First-principles data

- C14H12BrNO in P-1: r2SCAN+rVV10 stiffness matrix element C$_{45}$ 2.7 GPa, stiffness matrix element C$_{46}$ -0.9 GPa, stiffness matrix element C$_{56}$ -0.3 GPa
- Y2MnC2 in Pnma: DFT-r2SCAN stiffness matrix element C$_{44}$ 53.9 GPa, stiffness matrix element C$_{55}$ 85.7 GPa, stiffness matrix element C$_{66}$ 63.6 GPa
- Au$_{4}$InSn$_{2}$Bi in I4/mmm: DFT-r2SCAN stiffness matrix element C$_{11}$ 146 GPa, stiffness matrix element C$_{12}$ 45.1 GPa, stiffness matrix element C$_{13}$ 43.2 GPa, stiffness matrix element C$_{33}$ 157 GPa, stiffness matrix element C$_{44}$ 0.6 GPa, stiffness matrix element C$_{66}$ 1.2 GPa
- Eu2Pt2In in C2/c: DFT-r2SCAN stiffness matrix element C$_{11}$ 115 GPa, stiffness matrix element C$_{12}$ 52.7 GPa, stiffness matrix element C$_{13}$ 63.9 GPa, stiffness matrix element C$_{22}$ 111 GPa, stiffness matrix element C$_{23}$ 57.4 GPa, stiffness matrix element C$_{33}$ 121 GPa
- Ba$_{2}$BiAs$_{2}$ in Immm: r2SCAN+rVV10 stiffness matrix element C$_{11}$ 66.2 GPa, stiffness matrix element C$_{12}$ 41.9 GPa, stiffness matrix element C$_{13}$ 33.1 GPa, stiffness matrix element C$_{22}$ 70.2 GPa, stiffness matrix element C$_{23}$ 14.9 GPa, stiffness matrix element C$_{33}$ 93.7 GPa
- BaAgInTe$_{3}$ in P2$_{1}$/m: r2SCAN+rVV10 stiffness matrix element C$_{11}$ 36.3 GPa, stiffness matrix element C$_{12}$ 22.7 GPa, stiffness matrix element C$_{13}$ 32.8 GPa, stiffness matrix element C$_{22}$ 64.0 GPa, stiffness matrix element C$_{23}$ 25.5 GPa, stiffness matrix element C$_{33}$ 36.7 GPa
- Ag$_{2}$AlBO$_{4}$ in I$\bar{4}$: DFT-r2SCAN stiffness matrix element C$_{11}$ 239 GPa, stiffness matrix element C$_{12}$ 113 GPa, stiffness matrix element C$_{13}$ 137 GPa, stiffness matrix element C$_{33}$ 184 GPa, stiffness matrix element C$_{44}$ 53.4 GPa, stiffness matrix element C$_{66}$ 42.0 GPa
- Ba$_{2}$FeInO$_{5}$ in Imma: r2SCAN+U stiffness matrix element C$_{11}$ 195 GPa, stiffness matrix element C$_{12}$ 61.7 GPa, stiffness matrix element C$_{13}$ 66.6 GPa, stiffness matrix element C$_{22}$ 156 GPa, stiffness matrix element C$_{23}$ 85.9 GPa, stiffness matrix element C$_{33}$ 196 GPa
- C8H4Cu3N7 in C2/c: r2SCAN+rVV10 stiffness matrix element C$_{11}$ 43.3 GPa, stiffness matrix element C$_{12}$ 35.9 GPa, stiffness matrix element C$_{13}$ 46.6 GPa, stiffness matrix element C$_{22}$ 207 GPa, stiffness matrix element C$_{23}$ 50.4 GPa, stiffness matrix element C$_{33}$ 107 GPa
- TiTaMnCo in P4mm: DFT-r2SCAN stiffness matrix element C$_{11}$ 367 GPa, stiffness matrix element C$_{12}$ 123 GPa, stiffness matrix element C$_{13}$ 128 GPa, stiffness matrix element C$_{33}$ 344 GPa, stiffness matrix element C$_{44}$ 79.9 GPa, stiffness matrix element C$_{66}$ 81.4 GPa
- Ta14NbRu in Cmmm: DFT-r2SCAN stiffness matrix element C$_{44}$ 65.7 GPa, stiffness matrix element C$_{55}$ 68.6 GPa, stiffness matrix element C$_{66}$ 60.3 GPa
- Yb$_{5}$Pt$_{2}$ in C2/c: DFT-r2SCAN stiffness matrix element C$_{46}$ 0.3 GPa
- Ba$_{2}$CuAu in Pmc2$_{1}$: DFT-r2SCAN stiffness matrix element C$_{44}$ 13.8 GPa, stiffness matrix element C$_{55}$ 12.2 GPa, stiffness matrix element C$_{66}$ 15.4 GPa
- Zr3Ni2Ge4 in C2/m: DFT-r2SCAN stiffness matrix element C$_{11}$ 192 GPa, stiffness matrix element C$_{12}$ 136 GPa, stiffness matrix element C$_{13}$ 78.0 GPa, stiffness matrix element C$_{22}$ 238 GPa, stiffness matrix element C$_{23}$ 94.3 GPa, stiffness matrix element C$_{33}$ 266 GPa
- ordered Mg$_{3}$In$_{0.5}$Al$_{0.5}$ in P4/mmm: DFT-r2SCAN stiffness matrix element C$_{11}$ 74.4 GPa, stiffness matrix element C$_{12}$ 33.0 GPa, stiffness matrix element C$_{13}$ 32.2 GPa, stiffness matrix element C$_{33}$ 74.7 GPa, stiffness matrix element C$_{44}$ 26.9 GPa, stiffness matrix element C$_{66}$ 28.3 GPa
- Hf$_{3}$Mo$_{2}$Au in P4/mmm: DFT-r2SCAN stiffness matrix element C$_{11}$ 238 GPa, stiffness matrix element C$_{12}$ 139 GPa, stiffness matrix element C$_{13}$ 120 GPa, stiffness matrix element C$_{33}$ 228 GPa, stiffness matrix element C$_{44}$ 44.5 GPa, stiffness matrix element C$_{66}$ 53.6 GPa
- Ca$_{3}$Ni$_{3}$PdO$_{8}$ in R$\bar{3}$m: r2SCAN+U stiffness matrix element C$_{11}$ 249 GPa, stiffness matrix element C$_{12}$ 98.4 GPa, stiffness matrix element C$_{13}$ 86.8 GPa, stiffness matrix element C$_{33}$ 236 GPa, stiffness matrix element C$_{44}$ 77.8 GPa, stiffness matrix element C$_{14}$ -6.4 GPa
- MnPd6Au in P4/mmm: DFT-r2SCAN stiffness matrix element C$_{11}$ 208 GPa, stiffness matrix element C$_{12}$ 153 GPa, stiffness matrix element C$_{13}$ 147 GPa, stiffness matrix element C$_{33}$ 210 GPa, stiffness matrix element C$_{44}$ 70.1 GPa, stiffness matrix element C$_{66}$ 81.6 GPa
- α-SnS in Pnma: r2SCAN+rVV10 stiffness matrix element C$_{44}$ 27.4 GPa, stiffness matrix element C$_{55}$ 23.8 GPa, stiffness matrix element C$_{66}$ 34.2 GPa
- C16H8Cl3Cu2N4S4Se4 in P-1: r2SCAN+rVV10 stiffness matrix element C$_{24}$ -3.4 GPa, stiffness matrix element C$_{25}$ -2.4 GPa, stiffness matrix element C$_{26}$ 2.7 GPa, stiffness matrix element C$_{34}$ -3.9 GPa, stiffness matrix element C$_{35}$ -2.3 GPa, stiffness matrix element C$_{36}$ -0.5 GPa
- Sr$_{3}$LaV$_{2}$O$_{8}$ in Amm2: r2SCAN+U stiffness matrix element C$_{11}$ 252 GPa, stiffness matrix element C$_{12}$ 86.5 GPa, stiffness matrix element C$_{13}$ 90.3 GPa, stiffness matrix element C$_{22}$ 255 GPa, stiffness matrix element C$_{23}$ 88.1 GPa, stiffness matrix element C$_{33}$ 257 GPa
- NiCuAl$_{2}$ in P4/mmm: DFT-r2SCAN stiffness matrix element C$_{11}$ 211 GPa, stiffness matrix element C$_{12}$ 131 GPa, stiffness matrix element C$_{13}$ 131 GPa, stiffness matrix element C$_{33}$ 202 GPa, stiffness matrix element C$_{44}$ 126 GPa, stiffness matrix element C$_{66}$ 125 GPa
- Mg$_{2}$Ir$_{2}$Ge in Immm: DFT-r2SCAN stiffness matrix element C$_{44}$ 32.5 GPa, stiffness matrix element C$_{55}$ 48.4 GPa, stiffness matrix element C$_{66}$ 83.0 GPa
- Ca$_{3}$CuAu in C2/m: DFT-r2SCAN stiffness matrix element C$_{44}$ 19.4 GPa, stiffness matrix element C$_{55}$ 11.3 GPa, stiffness matrix element C$_{66}$ 10.2 GPa, stiffness matrix element C$_{15}$ -5.2 GPa, stiffness matrix element C$_{25}$ -3.7 GPa, stiffness matrix element C$_{35}$ -2.3 GPa
- Ti$_{2}$TaS$_{6}$ in C2/m: r2SCAN+rVV10 stiffness matrix element C$_{46}$ 27.9 GPa
- Mg$_{30}$MnTiO$_{32}$ in P4/mmm: r2SCAN+U stiffness matrix element C$_{11}$ 278 GPa, stiffness matrix element C$_{12}$ 103 GPa, stiffness matrix element C$_{13}$ 111 GPa, stiffness matrix element C$_{33}$ 288 GPa, stiffness matrix element C$_{44}$ 147 GPa, stiffness matrix element C$_{66}$ 150 GPa
- Nd$_{2}$MgIrO$_{6}$ in P2$_{1}$/c: DFT-r2SCAN stiffness matrix element C$_{46}$ -4.6 GPa
- Hg$_{3}$Te$_{2}$Se in Imm2: r2SCAN+rVV10 stiffness matrix element C$_{11}$ 68.4 GPa, stiffness matrix element C$_{12}$ 28.3 GPa, stiffness matrix element C$_{13}$ 41.4 GPa, stiffness matrix element C$_{22}$ 68.5 GPa, stiffness matrix element C$_{23}$ 41.4 GPa, stiffness matrix element C$_{33}$ 55.0 GPa
- Sr$_{2}$GaSn in P2$_{1}$/m: DFT-r2SCAN stiffness matrix element C$_{11}$ 66.5 GPa, stiffness matrix element C$_{12}$ 17.3 GPa, stiffness matrix element C$_{13}$ 20.4 GPa, stiffness matrix element C$_{22}$ 77.1 GPa, stiffness matrix element C$_{23}$ 18.4 GPa, stiffness matrix element C$_{33}$ 62.7 GPa
- La$_{2}$PdGe in P2$_{1}$/m: DFT-r2SCAN stiffness matrix element C$_{44}$ 30.3 GPa, stiffness matrix element C$_{55}$ 18.6 GPa, stiffness matrix element C$_{66}$ 34.0 GPa, stiffness matrix element C$_{15}$ -1.4 GPa, stiffness matrix element C$_{25}$ -6.5 GPa, stiffness matrix element C$_{35}$ -12.8 GPa
- InBr2 in Pnna: r2SCAN+rVV10 stiffness matrix element C$_{11}$ 27.8 GPa, stiffness matrix element C$_{12}$ 12.4 GPa, stiffness matrix element C$_{13}$ 11.6 GPa, stiffness matrix element C$_{22}$ 21.2 GPa, stiffness matrix element C$_{23}$ 9.4 GPa, stiffness matrix element C$_{33}$ 25.8 GPa
- Nb$_{5}$Ni$_{4}$P$_{4}$ in I4/m: DFT-r2SCAN stiffness matrix element C$_{11}$ 365 GPa, stiffness matrix element C$_{12}$ 155 GPa, stiffness matrix element C$_{13}$ 157 GPa, stiffness matrix element C$_{33}$ 379 GPa, stiffness matrix element C$_{44}$ 133 GPa, stiffness matrix element C$_{66}$ 116 GPa